formula	case	functional	remark	quadrupole coupling C_Q of ¹⁷O [MHz]
amorphous In-Ga oxide (In:Ga = 3:1)	O atom (bonded to 3 In and 1 Ga; 2.81 Å from the defect) at an O vacancy holding one H (charge +1; as H on metal; the missing O was bonded to 3 In and 1 Ga; nearest metals Ga at 1.8 Å, In at 2.3 Å, In at 2.4 Å, In at 2.8 Å and In at 3.7 Å)	HSE06 on r2SCAN geometries	such values missed their lab check; a learned potential made the glass	2.74